DFT results

Within GGA-PBEsol, the band of the bend of OH bonded to Ga and In (the lower in wavenumber of 2 such; one mode per cell) at the reacting site before the step O-MoO2Cl* + H2O → O-MoO2(OH)* + HCl (earlier: MoO2Cl2 binds at O-H and loses Cl as HCl) on a-InGaZnO4 with 6.9 surface OH sites per nm² (1.2 nm² cell) (remark: not checked against measurements; one small patch, and a learned potential made the glass) is found to have an integrated IR absorption intensity per cell, polarised along the surface normal of 2.9 km/mol. Within HISS, a Tc_Al center in AlN (net spin 4 μB at charge 0 and 5 μB at charge -1, in a metastable form at charge 0) (remark: such values missed their lab check) is found to have a relaxation energy in charge state 0, from the equilibrium geometry of charge state -1 of 0.97 eV, a Huang–Rhys factor in charge state 0, starting from the geometry of charge state -1 of 20, a ħΩ (charge 0, 0/-1 configuration coordinate) of 42 meV, a relaxation energy in charge state -1, from the equilibrium geometry of charge state 0 of 1.01 eV, a Huang–Rhys factor in charge state -1, starting from the geometry of charge state 0 of 22 and a ħΩ (charge -1, 0/-1 configuration coordinate) of 40 meV. Within PBEsol on HSE06 geometries, Zn on Al's site next to Zr on Al's site in alpha-Al2O3 (space group R-3c) (charge -1, spin 1/2, about C1 symmetry, nucleus: Zr with 6 O at 1.96 to 2.23 Å, part of the defect and with the most spin) (remark: hardly checked against measurements for such a metal; much of the isotropic part may be the PAW potential's error; the isotropic part is numerically unsure by about 3 MHz; the orbital term is left out, and may be large; the isotropic part lacks core polarization) is found to have a ⁹¹Zr Fermi contact term A_iso of 98.9 MHz. An ordered alloy with Sn substituting for 1 of 8 Ge atoms in Ge (space group Fd-3m, no. 227) (neutral Ge7Sn cell of symmetry P-43m, in shear on (111) along [11-2], other stresses relaxed) was studied in GGA-PBEsol, where its true shear stress at a shear strain of 1.4% equals 0.47 GPa, its true shear stress at a shear strain of 3.5% equals 1.13 GPa, its true shear stress at a shear strain of 7% equals 2.13 GPa, its true shear stress at a shear strain of 10.5% equals 2.93 GPa, its true shear stress at a shear strain of 14% equals 3.50 GPa and its true shear stress at a shear strain of 17.5% equals 3.90 GPa. A recoiling O atom in HfO2 (monoclinic baddeleyite structure, axes a < b < c, β = 99°, bonded to 3 Hf, 192-atom cell at 0 K, kicked about 3° off [-100], 59° from pointing at a bonded neighbour, on a line that passes 1.0 Å from the Hf atom 3.4 Å ahead, one trajectory after a recoil of 42.8 eV) was studied in r2SCAN molecular dynamics, where its number of hafnium vacancies remaining equals 0.00, its number of oxygen vacancies remaining equals 1, its final count of defect atoms (interstitials + shifted atoms + antisites) equals 2, its number of atoms relocated to another lattice site of their own species equals 2 and its final displacement of the primary knock-on atom equals 2.1 Å. A Zr_Ta center in NTa2 (space group P-31m, no. 162) was studied in PBEsol on r2SCAN geometries (remark: not checked against measurements), where its Zr impurity formation energy, referenced to bulk Zr and bulk Ta equals -0.59 eV. Within r²SCAN, an O atom (bonded to 1 In and 2 Ga; 3.35 Å from the defect) at an O vacancy (charge 0; the missing O was bonded to 2 Ga and 2 Zn; nearest metals Ga at 1.3 Å, Zn at 1.8 Å, Zn at 2.0 Å, Ga at 2.4 Å and Ga at 3.2 Å) in amorphous In-Ga-Zn oxide (In:Ga:Zn = 1:2:1) (remark: such values missed their lab check; a learned potential made the glass; includes a lasting rearrangement of the glass; the sign means little, as η is near 1) is found to have a ¹⁷O quadrupolar coupling constant C_Q of 3.31 MHz and an asymmetry parameter η of the electric field gradient tensor of 1. Within ωB97M-V//ωB97X-D3(BJ), the gas-phase dissociation MnCp(CO)(SMe2)⁺ → MnCp(SMe2)⁺ + CO (remark: not checked against measurements; a ground state's spin is unsure) is found to have a fragmentation energy at 0 K of 0.35 eV. Within r2SCAN+rVV10//rev-vdW-DF2, the decomposition of CH3CH(CH3)OH* into CH3C(CH3)OH* and H* over Rh(111) with MeCp preadsorbed at 1.9 × 10¹⁴ cm⁻² (1.57 nm² cell) (remark: the same calculation in rev-vdW-DF2 missed its lab check on clean surfaces' barriers; the slab's lower magnetic state isn't used) is found to have an Ea from the adsorbed reactant of 0.79 eV. Within PBEsol ΔSCF on r2SCAN geometries, N on S's site next to Ta on W's site in 2H-WS2 (space group P63/mmc) (2H polytype, at the measured lattice, charge 0, atom: W with 1 N at 2.00 Å and 5 S at 2.40 to 2.43 Å, 2.0 Å from the defect) (remark: such values missed their lab check, which had only other elements) is found to have an EB(W 4f) − EB(W 4f, perfect crystal) of -0.16 eV. A Zn atom (bonded to 4 O at 1.88 to 2.11 Å) in amorphous In-Zn oxide (In:Zn = 1:5) (defect-free, quenched sample 6) was studied in r2SCAN with semicore states (remark: such values missed their lab check; a learned potential made the glass), where its ⁶⁷Zn quadrupolar coupling constant C_Q equals -25.0 MHz. An In atom (with a share of the trapped electrons; neighbours O at 2.12, 2.19 and 2.29 Å; nearest metal Zn at 2.90 Å; 3.8 Å from the defect) at interstitial H (charge -1; as a hydroxyl; nearest metals Zn at 2.3 Å, Zn at 2.5 Å, In at 2.8 Å, Zn at 3.3 Å and In at 3.3 Å) in a-InZnO (In:Zn = 1:1) was studied in r2SCAN ΔSCF (remark: not checked against measurements; a learned potential made the glass; it may ionize in a larger cell; metals trap two of the electrons, and in HSE06 such forms are almost never as stable as charge +1; without the cell's charged background, about 0.2 eV higher per unit of positive charge), where its In 3d binding energy relative to the average for indium in the defect-free film equals -0.98 eV. A Pd_Ga center in AsGa (net spin 3 μB at charge 0 and 2 μB at charge -1) was studied in HSE06 (remark: the spin is unsure; such energies were too low in their lab check), where its vertical transition energy for radiative electron capture, initial charge state 0 equals 0.66 eV, its vertical photoionisation energy for electron release from charge state -1 equals 0.97 eV, its Eem^vert (h⁺ capture, initial q = -1) equals 0.38 eV and its optical ionization energy (vertical) for hole detrapping from charge 0 equals 0.70 eV. Within r²SCAN, F2Sr (space group Fm-3m, no. 225) (fluorite-type structure, in shear on (001) along [110], other stresses relaxed) is found to have a true shear stress at a shear strain of 1.4% of 0.46 GPa, a true shear stress at a shear strain of 3.5% of 1.14 GPa, a true shear stress at a shear strain of 7% of 2.26 GPa, a true shear stress at a shear strain of 10.5% of 3.32 GPa, a true shear stress at a shear strain of 14% of 4.30 GPa and a true shear stress at a shear strain of 17.5% of 5.15 GPa. Within PBEsol ΔSCF on r2SCAN+rVV10 geometries, a surface Ti atom (bonded to 4 O, and to 2 N of the adsorbate; 1.4 Å below the adsorbate-free surface's top heavy atom) beside the adsorbed product of the step OH* + N2H4 → NHNH2* + H2O on hydroxylated anatase TiO2(001) at a terminal OH coverage of 4.7 nm⁻² (coverage 0.78 per nm²) (remark: the real surface's full reconstruction is left out; the product may have lower forms; less sure for a transition metal in a compound) is found to have a Ti 2p3/2 relative binding energy (substrate line set to zero) of -0.60 eV. The V_Si-Sn_Ge associate in zinc-blende GeSi (an ordered alloy, in its lowest form at each charge) was studied in HSE06 (remark: not checked against measurements), where its V_rel (q = -1, EF = VBM) equals -11.7 Å3, its relaxation volume in charge state -1 with the Fermi level at the conduction band minimum equals -8.9 Å3, its lowest (most negative or least positive) strain derivative of the formation energy among defect orientations, (001) biaxial tension, charge state -1, Fermi level at the valence band maximum equals 39 meV/%, its maximum dE_f/dε over defect orientations for biaxial tensile strain in the (001) plane, q = -1, EF at the VBM equals 101 meV/%, its rate of change of the formation energy with uniaxial-stress tensile strain along [110], q = -1, Fermi energy at the valence band edge, lowest value over orientations equals -56 meV/% and its strain coefficient of the formation energy (tension positive) for uniaxial loading along [110] with free lateral relaxation, most positive over orientations, charge -1, Fermi level at EV equals 109 meV/%. Within r2SCAN with HSE06 band edges, P on O's site in MgZnO2 (space group Pmc21) (an ordered alloy, on the 2a site with 2 Mg + 2 Zn neighbours at a mean 1.98 Å) (remark: this method missed its lab check on levels) is found to have a zero-phonon line (ZPL) for hole capture at q = -1 of 2.83 eV, a relaxation energy for hole capture in charge state -1 of 0.74 eV, an average phonon energy for hole capture in charge state -1 of 47 meV, a lower bound on the electron–phonon coupling strength (Huang–Rhys S) for hole capture at defect charge -1 of 15.7, a classical hole capture barrier (q = -1) of 1.48 eV and an emission linewidth at 300 K for hole capture by the -1 charge state of 0.52 eV. Within HISS, a V_O–H pair near the monoclinic HfO2(001)/amorphous SiO2 heterointerface (0.2 Å into the monoclinic HfO2 from interface 1) (remark: one site in one model; shallow levels aren't counted; the passivant doesn't stay bonded at the defect; the defect moves or rebonds away from this site; includes a wider rearrangement of the stack; its depth differs with its charge) is found to have a stable charge state with the Fermi level at the VBM of monoclinic HfO2 of 3 e and a charge state of lowest formation energy, Fermi level at the CBM of monoclinic HfO2 of -1 e. Within rev-vdW-DF2, the reaction Al(CH3CH(CH2)CH3)3* → Al(CH3CH(CH2)CH3)2* + CH3CH(CH2)CH3* on Al-terminated θ-CuAl2(001) precovered with 2.7 (Cp) per nm² (1.83 nm² cell) (remark: this method missed its lab check on clean surfaces' barriers; the barrier may be too high, as the path starts above the reactants' lowest state; a lower path, on which other bonds change too, may exist) is found to have an Ea from the adsorbed reactant of 1.63 eV and a transition-state level on the energy profile, with the gas-phase reactant as zero of 0.41 eV. solid W(C5H8N2)(CO)5 (C5H8N2 has SMILES Cn1[c-][n+](C)cc1) (molecular crystal, space group Cc, 4 formula units per primitive cell, hypothetical packing copied from the Cr analogue) was studied in rev-vdW-DF2 (remark: this method missed its lab check on differences between like compounds; this functional's sublimation energies depend on the pseudopotentials), where its ΔE_sub (static, no vibrations) equals 113.7 kJ/mol, its enthalpy of sublimation at 298 K equals 108.4 kJ/mol, its energy required to separate the crystal into isolated molecules frozen at their crystal geometry equals 116.9 kJ/mol and its negative of the intramolecular strain energy in the crystal equals -3.1 kJ/mol. Within HSE06 + a hydrogenic model with r2SCAN's band mass, an I_S center in S3SeZn4 (space group P-43m, no. 215) (an ordered alloy) (remark: the host's gap may be too narrow; this method missed its lab check) is found to have an E(+1/0) - E_VBM of 3.00 eV and an E_CBM - E(+1/0) of 0.03 eV. Within r²SCAN, a Ga atom (with a share of the trapped electrons; neighbours O at 1.85, 1.91 and 1.97 Å; nearest metal Ga at 2.40 Å; 1.56 Å from the defect) at an O vacancy with one H 2.2 Å away (charge -1; as H on metal; the missing O was bonded to 2 Ga and 1 Zn; the metals nearest to the vacant site are Ga at 1.4 Å, Ga at 1.6 Å, Zn at 2.4 Å, Ga at 2.7 Å and Zn at 3.1 Å) in a-GaZnO (Ga:Zn = 5:1) (remark: a learned potential made the glass; metals trap two of the electrons) is found to have a change in s-orbital occupation in the atomic sphere relative to the same atom in the defect-free structure of 0.10. Within transition-state theory on rev-vdW-DF2//r2SCAN+rVV10, the reaction Y-O-H* + LaCp3 → Y-O-La(C5H5)2* + CpH (next cycle's ligand exchange; following O-H* + YCp3 → O-Y(C5H5)2* + CpH and then O-Y(C5H5)2* + H2O → O-Y(C5H5)(OH)* + CpH and then O-Y(C5H5)(OH)* + H2O → O-Y(OH)2* + CpH; the grafted Y is bonded to three O and one OH of the surface) on hydroxylated α-cristobalite SiO2(101) (single silanols, 4.9 OH/nm²) (1.63 nm² cell) (remark: r2SCAN+rVV10 missed its lab check on barriers; a surface group had already gained or lost an atom, unlike in the equation; the products lie above the transition state; the starting fragment isn't quite the equation's) is found to have a log10(k/s⁻¹) from the adsorbed state at 100 °C of -0.1, a log10(k/s⁻¹) from the adsorbed state at 200 °C of 2.5, a log10(k/s⁻¹) from the adsorbed state at 300 °C of 4.2 and a log10(k/s⁻¹) from the adsorbed state at 400 °C of 5.4. single Sc atom on free-standing monolayer 1H-WSe2 with a V_WSe6 vacancy complex (one W and its six Se neighbours missing) was studied in HSE06+rVV10 on r2SCAN+rVV10 geometries (remark: not checked against measurements; the empty opening is metastable; leaving the opening costs more), where its ΔE‡ for passage through the sheet, relative to the landing site equals 0.00 eV and its permeation barrier across the sheet, referenced to the lowest-energy site equals 0.28 eV.